Calculated properties

r2SCAN predicts that the (001) surface of Ti2Ru [I4/mmm] has a r²SCAN adsorption energy of F of -2.617 eV.
r2SCAN+rVV10 gives the (101) surface of Sc6Te2Se [C2/m] a WF of 3.10 eV.
r2SCAN gives a dilute Cr solute in Nb5Si3 [I4/mcm] a Cr solution enthalpy of -0.13 eV, an E_sol(Cr) at the solubility limit of 0.07 eV and a Cr-induced volume change per dopant atom of -5.1 Å^3.
r2SCAN+rVV10, against HSE06's band edges gives interstitial H in As4Se3 [Pnma] (remark: relaxed again to a volume 10% larger than its try's) an energy separation between the deepest defect level and the nearest band edge of 0.91 eV, a defect donor level below the conduction band edge of 1.13 eV, an acceptor transition level relative to the valence band maximum of 1.24 eV and a formation energy of H_i⁺ at the VBM of 0.77 eV.
r2SCAN predicts that B2O3-I has a r2SCAN high-frequency relative permittivity of 2.69.
G0W0 with the Bethe-Salpeter equation (from r2SCAN) gives Sc2Te5O13 [P-1] an energy of the lowest-lying direct excitonic state at the G₀W₀+BSE level of 4.27 eV and a calculated electron–hole binding energy counted in the optical gap E_opt of 0.61 eV.
r2SCAN+rVV10 gives the Ni-In compound Ni2In9 [P6/mmm] a ρ of 7.00 g/cc, an E_compound − E_competing phases of 49 meV atom⁻¹, a cohesive energy of 3.12 eV/atom and a density of states at the Fermi level of 0.24 per eV per atom.
r2SCAN+rVV10 gives PtBrCl [R-3m] a magnetization M of 0.00 μB/atom.